L10 CoPt / LAK (remark: doubtful: it includes the strain energy of another functional's geometry) / energy relative to the CuPt-type phase -92.41 meV/atom
L10 iron palladium / revPBE (remark: doubtful: it includes the strain energy of another functional's geometry) / energy relative to the CuPt-type phase -73.35 meV/atom
FeNi [Pm-3m] / MACE-MPA-0 (machine-learned potential) / energy relative to the CuPt-type phase 45.76 meV/atom
NiCu [P-6m2] / r²SCAN (remark: doubtful: it includes the strain energy of another functional's geometry) / energy relative to the CuPt-type phase 15.91 meV/atom